DFT results

Crystal & Symmetry & Theory & Vzz(Cu) [×10²¹ V/m²] & Quadrupole asymmetry parameter for copper & Modulus of the copper nuclear quadrupole coupling e²Qq/h [MHz] & Cu NQR frequency ν_NQR (highest line) [MHz] & Vzz(P) [×10²¹ V/m²] & Quadrupole asymmetry parameter for phosphorus \\
\hline
CuPO4 & Cc & r2SCAN+rVV10 & -19.3 & 0.11 & 102 & 51.3 & 3.23 & 0.43 \\